Simulation summary

At the rev-vdW-DF2 level, the band of the Al-O stretch of OH bonded to two Al (one mode per cell) at the reacting site after the step O-H* + MoF6 → O-MoF5* + HF on hydroxylated α-Al2O3(0001), with 15.3 bridging OH per nm² (1.4 nm² cell) (remark: the product may have lower forms) shows a mean bond length ⟨r⟩ of the stretching bonds of 1.810 Å. At the PBEsol level, the band of the Si-H stretch of SiH bonded to Ge and two Si (one mode per cell) at the reacting site before the step SiH2Cl* → SiH* + HCl(g) (at two bonded surface atoms (Ge-SiH2Cl and Ge-H)) on (110)-oriented silicon with hydrogen surface termination outside the reaction site (simulation cell of 1.3 nm²) shows a mean bond length ⟨r⟩ of the stretching bonds of 1.506 Å. According to PBEsol, the band of the O-H stretch of OH bonded to Ga (4 modes per cell) on OH-covered β-Ga$_{2}$O$_{3}$(010) with 5.8 terminal OH nm⁻² and 5.8 bridging OH nm⁻² (simulation cell of 1.4 nm²) has a mean bond length ⟨r⟩ of the stretching bonds of 0.974 Å. At the r2SCAN+rVV10 level, the band of the Hf-N stretch of N bonded to two C and Hf (mixed with the rock of CH3 bonded to C; rock of CH3 bonded to N; 2 modes per cell) at the reacting site after the step N-H* + Hf(NEtMe)4 → N-Hf(NEtMe)3* + HNEtMe on low-cristobalite SiO$_{2}$(101) (NH$_{2}$ coverage: 4.9 nm⁻²) (simulation cell of 1.6 nm²) (remark: one of several forms of this termination; the product may have lower forms) shows a mean bond length ⟨r⟩ of the stretching bonds of 2.063 Å, an axial component of the bond's Cartesian interatomic force constant of 15.1 eV/Å² and a contribution of the assigned motion to the band of 24 %.